1. Si (Fd-3m), isotropic in-plane tensile strain, (111) orientation, out-of-plane lattice spacing optimized: DFT-r2SCAN distance between the Si-Si neighbours that the load stretches most (at 10% biaxial strain) 2.538 Å, distance between the Si-Si neighbours that the load stretches most (at 12% biaxial strain) 2.577 Å, distance between the Si-Si neighbours that the load stretches most (at 14% biaxial strain) 2.616 Å, distance between the Si-Si neighbours that the load stretches most (at 16% biaxial strain) 2.655 Å, distance between the Si-Si neighbours that the load stretches most (at 18% biaxial strain) 2.696 Å, distance between the Si-Si neighbours that the load stretches most (at 20% biaxial strain) 2.737 Å